DFT results

Crystal, Symmetry, Case, Functional, Remark, Surface energy [J/m²]
NbSb3O7, #20, (110)-oriented surface, r2SCAN, perhaps lowered by a distortion, 0.03
Pd5Al3, #139, (101)-oriented surface, r2SCAN, -, 1.57